Q: What does GGA-PBEsol give for tetragonal ordered AlAs₀.₅Sb₀.₅ [P4̄m2] (keeping the Ga₂AsSb lattice)?
A: The average nearest-neighbor distance is 2.520 Å and the average distance from the Al site to its 4 nearest neighbors is 2.553 Å.

Q: What does HSE06 hybrid DFT give for monoclinic Sr₂MnZnO₂Se₂ [Cm]?
A: The formation energy is -1.97 eV per atom.

Task: estimate the r2SCAN meta-GGA result for cristobalite-type boron arsenate ((110) in-plane biaxial strain of -1.2%) (remark: without LO-TO splitting).
Answer: highest phonon wavenumber at q = 0 (without LO–TO splitting) 983 cm⁻¹

Task: estimate the DFT-LDA result for trigonal Zn₂Hg₂SeTe₃ [P3m1] ((101̄0) in-plane biaxial strain of -2.4%) (remark: without LO-TO splitting).
Answer: highest phonon wavenumber at q = 0 (without LO–TO splitting) 205 cm⁻¹

Q: What does PET-MAD-S 1.6 (machine-learned potential) give for cubic IrPTe [P2₁3]?
A: The lowest Γ-point phonon frequency excluding acoustic modes (imaginary reported as negative) is 107.8 cm⁻¹, the mean phonon thermal conductivity κ_ph at a temperature of 300 K is 35.28 W/(m K) and the average κ_L at 300 K (isotopically pure) is 37.43 W/(m K).

Task: estimate the GGA-PBEsol result for monoclinic TiMoGe₄ [C2/m].
Answer: computed energy gap 0.00 eV

Q: What does HSE06 hybrid DFT give for tetragonal LaCoAl₅ [P4/mmm] (6 GPa)?
A: The computed energy gap is 0.00 eV.

Q: What does r2SCAN+rVV10 give for LaNiZnGe [R3m]?
A: The N(E) within ~0.2 eV of E_F is 0.626 states/eV per atom, the ⟨v_F⟩ is 3.880 10⁵ m/s, the polarization-averaged intraband plasma energy is 4.110 eV, the basal-plane Drude plasma energy ħω_p is 4.455 eV, the ω_p ∥ c is 3.312 eV and the mean ρ_0 × λ over crystal directions is 14.37 10⁻¹⁶ Ω m².

Task: estimate the DFT-LDA result for PtGe2 [Fm-3m] (on the lattice of PtSn2).
Answer: N(E) within ~0.2 eV of E_F 0.561 states/eV per atom

Q: What does HSE06 hybrid DFT give for orthorhombic Pd₆In₃Hf₂Ga [Cmmm]?
A: The computed energy gap is 0.00 eV.

Task: estimate the HSE06 hybrid DFT result for monoclinic Nb₂WO₈ [Cm].
Answer: computed energy gap 3.09 eV

Task: estimate the GGA-PBEsol result for orthorhombic La₂Ni₂O₃N [Fmmm].
Answer: computed energy gap 0.00 eV

Task: estimate the HSE06 hybrid DFT result for rhombohedral Sr₃Zn₃BiAs₂H₃ [R3] (7.5 GPa).
Answer: V/N 17.7 Å³/atom

Q: What does PET-MAD-S 1.6 (machine-learned potential) give for Li2La4Pd3Pt3 [I4/mmm]?
A: The lowest Γ-point phonon frequency excluding acoustic modes (imaginary reported as negative) is -32.44 cm⁻¹.

Q: What does GGA-PBEsol give for monoclinic RbTlSb₂S₄ [C2] (remark: doubtful)?
A: The relative permittivity ε_r (electronic contribution, averaged over directions) is 7.532 and the isotropically averaged refractive index n(λ → ∞) is 2.744.

Q: What does DFT-LDA give for monoclinic Ag₃AuC₄N₄S₄ [Pm] (remark: doubtful: it includes the strain energy of another functional's geometry)?
A: The AgCNS–AuCNS mixing energy (Pnnm endmembers as reference) is 6.705 meV atom⁻¹.

Q: What does rev-vdW-DF2 give for tetragonal WPtHg [P4/nmm]?
A: The N(E) within ~0.2 eV of E_F is 0.476 states/eV per atom.

Task: estimate the r2SCAN meta-GGA result for rhombohedral Mo₃N₂ [R3̄m].
Answer: lowest Γ-point phonon frequency excluding acoustic modes (imaginary reported as negative) 110.6 cm⁻¹

Task: estimate the HSE06 hybrid DFT result for trigonal BaBi₂O₆ [P3̄1m].
Answer: formation energy -1.32 eV per atom

Task: estimate the GGA-PBEsol result for tetragonal Sc₂MoZn [P4/mmm].
Answer: lowest Γ-point phonon frequency excluding acoustic modes (imaginary reported as negative) 112.0 cm⁻¹

Q: What does r2SCAN+rVV10 give for Sn2STe [R-3m] (at 2 GPa)?
A: The lattice parameter along the a axis is 4.246 Å, the lattice parameter c is 20.54 Å, the mass per unit volume is 6.169 g/cm^3, the average nearest-neighbor distance is 2.940 Å and the average distance from the Sn site to its 6 nearest neighbors is 2.994 Å.

Q: What does GGA-PBEsol give for rhombohedral LaPdGaSn [R3m]?
A: The mean ρ_0 × λ over crystal directions is 16.19 10⁻¹⁶ Ω m², the ρλ perpendicular to the c-axis is 14.23 10⁻¹⁶ Ω m², the out-of-plane (c-axis) ρλ product is 22.37 10⁻¹⁶ Ω m², the Poisson's ratio (Voigt–Reuss–Hill average) is 0.314, the longitudinal sound velocity v_l (polycrystalline) is 4.067 km/s and the speed of sound (shear waves, polycrystal) is 2.118 km/s.

Task: estimate the PET-OMat-S (machine-learned potential) result for D022 VPt3 [I4/mmm] (-0.75% uniaxial strain along [110]).
Answer: energy difference ΔE with respect to the unstrained lattice 0.779 meV atom⁻¹ and uniaxial normal stress (compression negative) -2.287 GPa

Task: estimate the GGA-PBEsol result for Ti2IrRh3Sn2 [C222].
Answer: longitudinal sound velocity v_l (polycrystalline) 5.395 km/s, speed of sound (shear waves, polycrystal) 2.751 km/s and Θ_D (elastic) 369.4 K

Task: estimate the DFT-LDA result for orthorhombic Cs₂AuAs [Cmcm].
Answer: m_e* 0.43 mₑ

Task: estimate the r2SCAN meta-GGA result for tetragonal LaSi₂NbO₈ [I4̄m2].
Answer: formation energy -3.02 eV per atom

Task: estimate the GGA-PBEsol result for trigonal Ir₂Cd₃ [P3̄m1].
Answer: lowest Γ-point phonon frequency excluding acoustic modes (imaginary reported as negative) 77.42 cm⁻¹

Q: What does HISS give for Be2PN3 [Cmc21] (+1.5% uniaxial strain along [001], other dimensions held)?
A: The computed lowest direct bandgap is 7.234 eV.

Task: estimate the HSE06 hybrid DFT result for cubic BaSrMnTeO₆ [F4̄3m] (remark: not the ground state).
Answer: computed energy gap 2.24 eV

Q: What does r2SCAN meta-GGA give for trigonal HfV₂Rh₉ [P3̄m1]?
A: The formation energy is -0.53 eV per atom.

Task: estimate the DFT-LDA result for MgAgCl3 [R-3].
Answer: K_0 52 GPa

Q: What does r2SCAN meta-GGA give for tetragonal Cs₃RbPd₂H₈ [P4̄]?
A: The formation energy is -0.35 eV per atom.